Computed values

| Compound | System | Functional | Remark | Initial-state Be 1s ΔBE referenced to the defect-free host (1 atom, distance to defect center 1.2 Å, algebraic minimum over 2 nonequivalent sites at that distance) [eV] | Initial-state ΔE_B(Be 1s) w.r.t. perfect crystal (one atom at r = 1.2 Å from defect center, higher-valued of 2 site types at this r) [eV] | Initial-state Be 1s core-level binding energy shift relative to the pristine crystal for an atom 2.0 Å from the defect center [eV] | Initial-state Be 1s core-level binding energy shift relative to the pristine crystal for an atom 2.3 Å from the defect center [eV] | Initial-state Be 1s core-level binding energy shift relative to the pristine crystal for an atom 2.4 Å from the defect center [eV] | Initial-state Be 1s core-level binding energy shift relative to the pristine crystal for an atom 2.5 Å from the defect center [eV] |
|---|---|---|---|---|---|---|---|---|---|
| wurtzite beryllia | F–H defect pair (F_O–H_i), charge state -2 | DFT (r2SCAN) | such values missed their lab check, which had only other elements; functionals differ on Be's initial-state shifts | -1.15 | -1.08 | -1.27 | -1.77 | -0.98 | -1.88 |